Computed values

Q: What does PBEsol+D3(BJ) give for ZnGa₂STeSe₂ (space group P1)?
A: The average volume per atom is 23.2 Å³/atom.